Computed values

Task: estimate the r2SCAN result for tetragonal Bi3O4Br in #123.
Answer: electron effective mass 0.28 electron masses

Q: What does rMS-RPBEl give for Ag2Hg2P2Se3S5 in P1?
A: The electron effective mass is 0.26 electron masses.

Task: estimate the r2SCAN result for monoclinic CuAl2Se3Br in #8.
Answer: electron effective mass 0.22 electron masses

Q: What does HSE06 give for rhombohedral ordered GeS0.5Se0.25Te0.25 in #160 (remark: doubtful: the gap is so narrow that the bands may be inverted)?
A: The electron effective mass is 0.09 electron masses.

Task: estimate the HSE06 result for cubic RbYRuH6 in #216.
Answer: electron effective mass 0.93 electron masses

Task: estimate the r2SCAN result for monoclinic Cd4Mg2Se5Te in #8.
Answer: electron effective mass 0.15 electron masses

Task: estimate the WC result for triclinic ordered KAlSe1.5S0.5 in #1.
Answer: electron effective mass 0.31 electron masses

Q: What does PBEsol give for BSiPN4 in R3?
A: The electron effective mass is 1.53 electron masses.

Q: What does HSE06+D3(BJ) give for trigonal ordered TlGaS1.5Te0.5 in #156?
A: The electron effective mass is 0.13 electron masses.

Task: estimate the AM05 result for BaSrAl4O8 in P1.
Answer: electron effective mass 0.41 electron masses

Q: What does PBEsol give for trigonal ordered Ga0.125Al0.875P in #156?
A: The electron effective mass is 0.37 electron masses.

Q: What does PBEsol give for BaSrLa2I10 in C2?
A: The electron effective mass is 1.06 electron masses.

Q: What does WC give for trigonal CaCdO2 in #152?
A: The electron effective mass is 0.37 electron masses.

Q: What does HSE06 give for monoclinic Na2Cu2ZrO4 in #12?
A: The electron effective mass is 0.66 electron masses.

Task: estimate the PBEsol result for rhombohedral Cu3VO3Te in #160 (remark: doubtful).
Answer: electron effective mass 0.52 electron masses

Task: estimate the LMBJ result for monoclinic ordered In2Se2.5S0.5 in #6.
Answer: electron effective mass 0.23 electron masses

Q: What does PBEsol+SOC give for trigonal K2CuIrH6 in #164?
A: The electron effective mass is 0.73 electron masses.

Q: What does r2SCAN give for monoclinic BaSbO3 in #12 (remark: doubtful)?
A: The electron effective mass is 0.28 electron masses.

Q: What does HISS give for rhombohedral YCd2AsO6 in #146?
A: The electron effective mass is 0.34 electron masses.

Q: What does SCAN give for trigonal MgSnTe2 in #156 (remark: doubtful)?
A: The electron effective mass is 0.44 electron masses.

Task: estimate the rVV10+SOC result for orthorhombic ordered Cs0.5Rb0.5Li2As0.5P0.5 in #25.
Answer: electron effective mass 0.23 electron masses

Q: What does LDA give for tetragonal CuScCl4 in #82?
A: The electron effective mass is 1.94 electron masses.

Task: estimate the optB88-vdW result for monoclinic CaOCl in #12 (remark: doubtful).
Answer: electron effective mass 2.17 electron masses

Task: estimate the HSE06 result for tetragonal ordered K0.5Na1.5S in #115.
Answer: electron effective mass 0.32 electron masses